DFT results

- SrAl2S4 (I-4): DFT-HSE06 calculated least direct gap 5.00 eV
- SSbSeTl (Pm): DFT-HSE06 calculated least direct gap 1.00 eV
- SrBe2(PO4)2 (R3): DFT-HSE06 calculated least direct gap 6.53 eV
- Ba2Ag2PdS4 (C2/m): DFT-HSE06 calculated least direct gap 2.81 eV